Computed values

## Cu2GaAlSe4 (space group I-42m)
vdW-DF-cx results
elastic stiffness c33: 86.48 GPa
elastic stiffness c44: 29.30 GPa
Poisson's ratio (Voigt–Reuss–Hill average): 0.349
longitudinal acoustic velocity (polycrystalline average): 4.420 km/s
isotropic aggregate V_S: 2.127 km/s
elastic-constant Debye temperature T_D: 253.6 K